r2SCAN predicts that Zn3Mo2N4 in P63mc has a density of 7.48 g/cm³, an energy above competing phases of 34 meV/atom, a cohesive energy of 4.23 eV/atom and a states at Fermi level of 0.11 per eV per atom.
r²SCAN+U gives gillespite II (BaFeSi4O10) a bulk modulus of 57 GPa. As measured, BaFeSi4O10 (gillespite I (tetragonal), P4/ncc) has a bulk modulus of 62 GPa (single crystal, isothermal, static compression).